Simulation summary

Calculations on a free pair of neutral strontium and cadmium atoms (lowest-energy state found, with respect to the isolated atoms) with scalar-relativistic Hartree-Fock (remark: not checked against measurements) yield an interaction energy (0.7 Å apart) of 925.0 eV, an interaction energy (0.8 Å apart) of 561.1 eV, an interaction energy (0.9 Å apart) of 342.7 eV, an interaction energy (1 Å apart) of 216.0 eV, an interaction energy (1.1 Å apart) of 141.1 eV and an interaction energy (1.2 Å apart) of 95.02 eV.
With scalar-relativistic ωB97M-V, we obtain for a free pair of neutral tellurium and rhenium atoms (lowest-energy state found, with respect to the isolated atoms) (remark: not checked against measurements) an interaction energy (0.9 Å apart) of 482.9 eV and an interaction energy (1 Å apart) of 308.1 eV.
Calculations on a free pair of neutral chromium and rhodium atoms (lowest-energy state found, with respect to the isolated atoms) with scalar-relativistic r2SCAN (remark: not checked against measurements) yield an interaction energy (1.2 Å apart) of 36.09 eV, an interaction energy (1.3 Å apart) of 20.18 eV, an interaction energy (1.4 Å apart) of 10.75 eV, an interaction energy (1.5 Å apart) of 5.288 eV, an interaction energy (1.6 Å apart) of 1.997 eV and an interaction energy (1.8 Å apart) of -0.954 eV.
With scalar-relativistic CCSD(T), we obtain for an isolated pair of neutral K and Cd atoms (lowest electronic state found, relative to the separate atoms) (remark: not checked against measurements) an interaction energy (0.3 Å apart) of 6362.4 eV, an interaction energy (0.35 Å apart) of 4304.3 eV, an interaction energy (0.4 Å apart) of 3016.2 eV, an interaction energy (0.45 Å apart) of 2186.1 eV, an interaction energy (0.5 Å apart) of 1627.2 eV and an interaction energy (0.6 Å apart) of 956.4 eV.